OsSbTe (space group P2_1/c) by r2SCAN+rVV10 → atomic volume 22.4 A^3/atom
Sc2TeS2 (space group Immm) by HSE06 → calculated energy band gap 1.57 eV
NiSbYb half-Heusler by r2SCAN+rVV10 → density ρ 9.46 g/cm³, E_hull (compound itself excluded from the hull) 57 meV/atom, crystal binding energy relative to isolated atoms 4.10 eV atom⁻¹, density of states at the Fermi level 2.05 per eV per atom
D03 TaW3 by r2SCAN → density ρ 18.65 g/cm³, E_hull (compound itself excluded from the hull) 6 meV/atom, crystal binding energy relative to isolated atoms 8.06 eV atom⁻¹, density of states at the Fermi level 0.40 per eV per atom
Mn4Si2Tb (space group Cmmm) by r2SCAN → atomic volume 15.6 A^3/atom
O9Ru3Sr(010) surface (space group P2_1/m) by r2SCAN → surface formation energy 0.87 J m⁻²
HeNi6Si2Ti4 (space group Cm), without spin polarization by r2SCAN → E_form -0.32 eV atom⁻¹
Ag32ReSe32Sn7 (space group Cm) by r2SCAN+rVV10 → calculated energy band gap 0.00 eV
Si19Te8 (space group R3c) by r2SCAN → density ρ 4.40 g/cm³, E_hull (compound itself excluded from the hull) 109 meV/atom, crystal binding energy relative to isolated atoms 3.91 eV atom⁻¹
La3Sn (space group Pm-3m), elements: metals by r2SCAN → lowest energy change on exchanging the positions of two dissimilar atoms 1.63 eV
orthorhombic FeGdO3 by r2SCAN (remark: the magnetic order is undecided) → net spin moment 0.00 μB per atom; vs expt.: saturation moment per atom = 0.0098 μB (orthoferrite, in a saturating field, weak ferromagnetic moment of canted antiferromagnet)
beta-HfMo2O8 (space group C2/c) by G₀W₀@r2SCAN → calculated G₀W₀ quasiparticle band gap 4.83 eV